Crystal	Symmetry	System	Theory	Computed energy band gap [eV]	measured
Mg4AuGa	No. 97	-	AM05	0.00	-
NBrCl	No. 2	biaxially strained by +0.8% in the (100) plane	evGW@r2SCAN	5.49	-
Sc2Zr2Cu	No. 139	cell parameters taken from Sc2Zr2Ag	rev-vdW-DF2	0.00	-
iron monosilicide	No. 191	-	HSE06	0.00	FeSi (phase not stated): band gap = 0.05 eV (100 to 170 K, transport gap from intrinsic conductivity, intrinsic conductivity Arrhenius fit)